First-principles data

- amorphous SiOCN with 11 at.% H (Si40O40N18C10H14 model), reaction Si-C + CH3OH → Si-OCH3 + H-C of one molecule with one Si-C bond, at a representative 1.88 Å Si–C bond, attacked Si coordinated by 2 O, 1 N and 1 C, leaving C by 2 H and 2 Si at 106°, 106° and 129° to the bond: PBE0-D3(BJ) on r²SCAN+rVV10 geometries (remark: the glass is a bond-switching model) calculated band gap at Γ of the host cell before the molecule is added 6.04 eV, calculated reactant-state energy gap of the cell at the Gamma point (molecule alongside) 6.18 eV, calculated zone-centre energy gap of the cell at the reaction's saddle point 6.02 eV, calculated Eg(Γ) of the product cell 6.00 eV
- aqueous reaction with reactants H2O and SiH2(OH)2 and products SiH(OH)3 and H2, 1 M undissociated species in pure water, implicit solvent only: ωB97M-V/C-PCM//B3LYP-D4 (remark: checked against only a few measurements) reaction free energy at 25 °C -99.0 kJ/mol
- wurtzite ZnO with La on 4.17% of the cation sites and compensating vacancies on 2.08% of the cation sites, stress-free, one quasi-random Zn45La2O48 cell, uniform polarization reversal through the layered hexagonal structure: r2SCAN (remark: not checked against measurements) polarisation switching barrier 126.6 meV per formula unit, ΔE between final and initial polarization states, E_final − E_initial, with dopants kept on their original sites -0.2 meV per formula unit, half the switched polarization along c 84.4 μC/cm2
- wurtzite GaN (P63mc), Li on Ga's site next to a vacancy of N, charge +1, atom: Li with 3 N at 1.93 to 1.94 Å, part of the defect: HSE06 ΔSCF on r²SCAN geometries (remark: such values missed their lab check, which had only other elements) Li 1s core-level binding energy shift relative to substitutional Li on the Ga site in charge state -2 1.67 eV
- monoclinic hafnium oxide (P21/c, monoclinic), Ta–N complex (Ta(Hf)–N(O)), charge -1, spin 1/2, on the O site with 4 Hf at a mean 2.20 Å, about C1 symmetry, nucleus: Hf with 7 O at 2.05 to 2.24 Å, 3.44 Å from the atom with the most spin: PBEsol on HSE06 geometries integrated spin magnetization in the atom's Voronoi volume 0.018 electrons
- a-Ga-Zn-O (cation ratio Ga:Zn = 5:1), Ga atom (bonded to 4 O; 2.47 Å from the defect) at an O vacancy with one H 4.0 Å away (charge +1; as H on metal; the missing O was bonded to 3 Ga; the metals nearest to the vacant site are Ga at 1.7 Å, Ga at 2.1 Å, Ga at 2.4 Å, Ga at 3.0 Å and Ga at 3.4 Å): r2SCAN (remark: such values missed their lab check; a learned potential made the glass; includes a lasting rearrangement of the glass; the sign means little, as η is near 1) quadrupole interaction constant C_Q of the ⁷¹Ga nucleus 16.0 MHz, η (EFG) 0.93
- N_i point defect near the SiO2-on-Si3N4 interface, 1.7 Å inside a-SiO2 from interface 1, Si coordination number 3 (q = +1) and 2 (q = -3): HSE06 (remark: one site in one model; shallow levels aren't counted; includes a wider rearrangement of the stack; the defect moves or rebonds away from this site; its depth differs with its charge) thermodynamically stable charge state with EF at the valence band maximum of amorphous Si3N4 0.00 e, equilibrium defect charge in the n-type limit, EF = EC of amorphous Si3N4 -3 e
- non-crystalline In–Ga–Zn oxide with [In]:[Ga]:[Zn] = 4:1:1, O atom (bonded to 4 In; 3.83 Å from the defect) at interstitial H (charge -1; as a hydroxyl; nearest metals In at 2.4 Å, Ga at 2.5 Å, In at 2.5 Å, In at 2.6 Å and Zn at 2.7 Å): LAK on r²SCAN geometries (remark: such values missed their lab check; a learned potential made the glass; it may ionize in a larger cell; metals trap two of the electrons, and in HSE06 such forms are almost never as stable as charge +1; includes a lasting rearrangement of the glass; the sign means little, as η is near 1) C_Q (e²qQ/h) of ¹⁷O 1.53 MHz
- hydroxylated bixbyite In2O3(111) substrate with 3.4 × 10¹⁴ bridging OH groups/cm², Sn atom (in C4H13N2OSn; bonded to O and 2 N, and to 2 O of the surface) of the adsorbed product of the step O-Sn(NMe2)3* + H2O → O-Sn(NMe2)2(OH)* + HNMe2 (earlier: Sn(NMe2)4 binds at O-H and loses NMe2 as HNMe2), θ = 0.56 nm⁻²: PBEsol ΔSCF on r²SCAN+rVV10 geometries (remark: its lab check passed, but had no case like this; its calibration, in a metal, may not carry over; the product may have lower forms) EB(Sn 3d5/2) (adsorbate-free surface E_vac = 0, calibrated to one experimental line) 490.25 eV
- non-crystalline In–Ga–Zn oxide with [In]:[Ga]:[Zn] = 3:2:1, O atom (bonded to 1 In, 1 Ga and 1 Zn; 3.24 Å from the defect) at an O vacancy (charge 0; the missing O was bonded to 1 In, 1 Ga and 2 Zn; nearest metals In at 1.7 Å, Zn at 1.9 Å, Zn at 2.2 Å, Ga at 2.6 Å and In at 3.6 Å): LAK on r²SCAN geometries (remark: such values missed their lab check; a learned potential made the glass; includes a lasting rearrangement of the glass) C_Q (e²qQ/h) of ¹⁷O 4.27 MHz
- monolayer hexagonal BN (h-BN), freestanding, one impact of a neutral 25 eV Ar atom, incident along the normal, on a line that passes 0.08 Å from N at the top and 1.38 Å from B at the top, slab at 0 K, at the moment of the greatest force on the projectile: r2SCAN (remark: not checked against measurements; one trajectory, not a mean) potential energy referenced to the undisturbed surface and a distant projectile 10.11 eV
- amorphous In-Ga oxide (In:Ga = 1:5), O atom (bonded to 1 In and 2 Ga; 3.31 Å from the defect) at an O vacancy holding one H (charge +1; as H on metal; the missing O was bonded to 1 In and 2 Ga; nearest metals Ga at 1.7 Å, In at 2.2 Å, Ga at 2.8 Å, Ga at 3.0 Å and Ga at 3.3 Å): HSE06 on r²SCAN geometries (remark: such values missed their lab check; a learned potential made the glass; includes a lasting rearrangement of the glass; the sign means little, as η is near 1) C_Q (e²qQ/h) of ¹⁷O 5.29 MHz
- amorphous HfAl2O5, reaction Hf-O + H2 → Hf-H + H-O of one molecule with one Hf-O bond, at one 2.07 Å bond picked for a low product, with the attacked Hf bonded to 7 O, and the leaving O to 2 Al and 1 Hf at angles of 103° and 104° to the bond: r²SCAN+rVV10 (remark: not checked against measurements; a learned potential made the glass; the search is unsure in glasses with a metal) energy of the pre-reaction complex relative to the gas-phase molecule and the bare glass 0.54 eV
- OH-terminated 4H-SiC(0001), one OH per outermost Si atom, ordered monolayer of the silanetriol C2H8O3Si (O-H* + R-Si(OH)3 → O-Si(OH)2R* + H2O, R = ethyl), areal density 4.88 nm⁻², 2-molecule supercell: BEEF-vdW on rev-vdW-DF2 geometries (remark: not checked against measurements; on the hexagonally stacked one of this polytype's two terraces; the silanes aren't cross-linked) ΔE_rxn per molecule (vs uncoated surface + gas, negative if favourable) 0.59 eV
- short-circuited TiC(111)/ZnO(0001)/TiC(111) capacitor with a wurtzite film and Ti-terminated electrodes, monodomain film 8 cation layers thick, rock-salt-type TiC strained into registry with it: PBEsol with a finer k-mesh on r²SCAN+rVV10 geometries (remark: the same calculation in r2SCAN+rVV10 missed its lab check; the electrode is strained by up to 5.7%; an interface reacted; sensitive to the k-mesh; a band edge is near the Fermi level in r2SCAN+rVV10, so carriers may spill into the film; includes any change in the interface's bonding) switching-induced shift of the electron injection barrier (P away from minus toward the electrode) -1.42 eV
- amorphous SiO2 with an amorphous HfO2 overlayer, added F atom (bonded to 1 Si at 1.63 Å and 1 Hf at 2.34 Å with an angle of 124°; 0.1 Å into the amorphous HfO2 from the interface) at an O vacancy with added 2 F (charge 0; 0.5 Å into the amorphous HfO2 from the interface) in a stack: HSE06 ΔSCF (remark: atoms' shifts narrowly missed their lab check; one small model of the interface; includes a wider rearrangement of the stack) F 1s core-level binding energy referenced to the a-HfO2 VBM (calibrated against one experimental line) 684.88 eV
- the reaction Ru(CH2CHCH2)2(cod)* → Ru(cyclo[CCH2CH2CHCHCH2CH2CH])(CH2CHCH2)2* + H* on Ru(0001) precovered with 1.9 CH2CHCH2 per nm², 1.59 nm² cell, cod: 1,5-cyclooctadiene: optB88-vdW//rev-vdW-DF2 (remark: the same calculation in rev-vdW-DF2 missed its lab check on clean surfaces' barriers; the barrier may be too high, as the path starts above the reactants' lowest state; any barrier to entering the layer is left out) TS energy vs. gas-phase reactant 0.05 eV
- (0001)-oriented SiO2 in the α-quartz phase with an uncovered, siloxane-bridged surface, reaction H2 → H* + H* (dissociative adsorption), 1.44 nm² supercell: HSE06-D3(BJ)//r²SCAN+rVV10 (remark: one edge is a state of the slab's back) calculated thin-slab band gap including surface states before the reaction 7.71 eV, pre-reaction HOMO level of the slab relative to E_vac -9.71 eV, slab LUMO energy relative to vacuum before the reaction step -2.00 eV
- sapphire (alumina), Si–C complex (Si(Al)–C(O)), global-minimum configuration found for each charge state: HSE06 (remark: not checked against measurements) (+/0) donor level above the valence band 3.09 eV, rate of change with pressure of ET − EV for the (+1/0) level 2 meV/GPa, pressure coefficient of the (+1/0) transition level relative to the conduction band, as depth below the CBM 50 meV/GPa
- cubic scandium oxide (Ia-3, cubic), migration of the Ge interstitial, path: the lowest for long-range travel, charge +4: PBEsol (remark: not checked against measurements) lowest eigenvalue of the saddle-point elastic dipole tensor relative to the orientation-averaged ground state (positive for lattice expansion) -6.6 eV, second-largest eigenvalue of the migration dipole tensor P_sad − ⟨Pgs⟩, ground state averaged over its orientations, positive sign for dilation 6.9 eV, maximum eigenvalue of the elastic dipole difference P_saddle − ⟨Pgs⟩, with ⟨ ⟩ the average over orientations (positive = expansive) 19.2 eV
- non-crystalline In–Ga–Zn oxide with [In]:[Ga]:[Zn] = 2:1:3, O atom (bonded to 4 Zn; 2.44 Å from the defect) at interstitial H (charge -1; as H on metal; nearest metals Zn at 1.6 Å, Zn at 1.7 Å, Zn at 2.8 Å, Zn at 2.8 Å and Ga at 3.0 Å): HSE06 on r²SCAN geometries (remark: such values missed their lab check; a learned potential made the glass; usually not the lowest form at this charge) C_Q (e²qQ/h) of ¹⁷O -2.73 MHz
- non-crystalline In–Ga–Zn oxide with [In]:[Ga]:[Zn] = 1:3:2, O atom (bonded to 2 Ga and 1 Zn; 3.59 Å from the defect) at interstitial H (charge -1; as a hydroxyl; nearest metals Ga at 2.4 Å, Ga at 2.7 Å, Ga at 2.7 Å, In at 2.7 Å and In at 2.8 Å): r2SCAN (remark: such values missed their lab check; a learned potential made the glass; metals trap two of the electrons, and in HSE06 such forms are almost never as stable as charge +1) C_Q (e²qQ/h) of ¹⁷O 5.28 MHz, η (EFG) 0.67
- Ir(100) surface carrying 13.6 adsorbed nitrogen atoms per nm², with no termination before adsorption, reaction N(g) → N(surface), 1.18 nm² surface cell: RPBE//r²SCAN+rVV10 (remark: r2SCAN+rVV10 missed its lab check; a rebuilt layer, which a real surface needn't reach) coverage-averaged reaction energy, 0 → this coverage -4.23 eV
- TiCpCl3 adsorbed on Al-terminated γ-TiAl(110) precovered with 17.5 Al per nm², 1.37 nm² cell: rev-vdW-DF2 (remark: an adsorbed state may be short-lived) d(Ti_ads–Al_surf), shortest 2.81 Å, d(Cl_ads–Al_surf), shortest 2.26 Å, longest intra-adsorbate Ti-C bond length 2.42 Å, C–C bond distance in the adsorbate 1.42 Å, longest intra-adsorbate Ti-Cl bond length 2.57 Å
- second intermediate of the Si(NH2)F2–NHSiH3 cluster (modelling silicon nitride) during aqueous cleavage of its Si–N bond by H3PO4 with H3O⁺, 3 further explicit waters, etchant at 1 mol/L, its parts already together, associative path; at this point: adduct: ωB97M-V/SMD//B3LYP-D4 WBI(Si–N_leaving) 0.50, partial charge on the central Si from IAO population analysis 1.97 e, q_IAO(leaving N) -0.93 e, bond order (Wiberg) of the new Si–O linkage 0.67
- amorphous In-Ga-Zn oxide (In:Ga:Zn = 2:3:1), Ga atom (neighbours O at 1.81, 1.84, 1.84 and 1.94 Å; nearest metal Ga at 2.71 Å; 2.72 Å from the defect) at an O vacancy (charge +2; the missing O was bonded to 2 Ga and 1 Zn; nearest metals Zn at 2.2 Å, In at 2.5 Å, Ga at 2.7 Å, Ga at 3.0 Å and Zn at 3.2 Å): LAK on r²SCAN geometries (remark: such values missed their lab check; a learned potential made the glass) quadrupole interaction constant C_Q of the ⁷¹Ga nucleus 21.4 MHz, η (EFG) 0.04
- reaction Rh(cod)(Cp)* → Rh(cod)* + (Cp)* on Rh(211) precovered with 1.1 (Cp) per nm², 1.78 nm² cell, cod: 1,5-cyclooctadiene: harmonic transition-state theory on rev-vdW-DF2 (remark: this method missed its lab check on clean surfaces' barriers; an adsorbate's ring lies on the surface, and has nearly left its metal; may be too fast, as any rise to the separated fragments isn't counted) log10 of the forward rate coefficient in s⁻¹ at 200 °C 10.5, log10 of the forward rate coefficient in s⁻¹ at 300 °C 11.0, log10 of the forward rate coefficient in s⁻¹ at 400 °C 11.4
- β-gallium oxide, H–Li complex (H(i)–Li(Ga)), charge +1, spin 1, on the Ga site with 4 O at a mean 1.84 Å, about Cs symmetry: PBEsol on HSE06 geometries sum of Ga atomic spin populations -0.03 electrons, sum of H atomic spin populations 0.00 electrons, sum of Li atomic spin populations -0.01 electrons, sum of O atomic spin populations 2.04 electrons
- a-In-Zn-O (cation ratio In:Zn = 1:5), O atom (bonded to 4 Zn; 3.04 Å from the defect) at an O vacancy (charge 0; the missing O was bonded to 4 Zn; nearest metals Zn at 1.6 Å, Zn at 1.8 Å, Zn at 1.8 Å, Zn at 2.2 Å and Zn at 2.7 Å): r2SCAN (remark: such values missed their lab check; a learned potential made the glass; it may ionize in a larger cell) C_Q (e²qQ/h) of ¹⁷O -3.52 MHz, η (EFG) 0.54
- the reaction WOCl4(g) + 2 H2(g) → W(s) + 1/2 O2(g) + 4 HCl(g): rev-vdW-DF2 (remark: this method missed its lab check, putting depositions too far uphill) reaction energy from total electronic energies 3.76 eV, ΔG_rxn (200 °C, each gas at 1 bar) 2.67 eV, ΔG_rxn (300 °C, each gas at 1 bar) 2.45 eV, ΔG_rxn (400 °C, each gas at 1 bar) 2.23 eV
- amorphous In-Ga-Zn oxide (In:Ga:Zn = 1:4:1), Ga atom (neighbours O at 1.84, 1.87 and 1.93 Å; H at 1.58 Å; nearest metal In at 3.05 Å; 1.58 Å from the defect) at an O vacancy holding one H (charge +1; as H on metal; the missing O was bonded to 1 In, 2 Ga and 1 Zn; nearest metals Ga at 1.8 Å, In at 2.3 Å, Ga at 2.8 Å, Zn at 2.9 Å and Zn at 3.2 Å): HSE06 on r²SCAN geometries (remark: such values missed their lab check; a learned potential made the glass) quadrupole interaction constant C_Q of the ⁷¹Ga nucleus -17.7 MHz, η (EFG) 0.89
- Ti(0001) with 3.4 I per nm² on its terrace, etch step *TiI + *I → TiI2(g) (the Ti is an adatom, and takes I from the terrace), 1.19 nm² cell: RPBE//r²SCAN+rVV10 (remark: not checked against measurements; its electronic state is in doubt; r2SCAN+rVV10's magnetism here may be an artefact; the product is barely a minimum) ΔE_rxn (to adsorbed products) -0.10 eV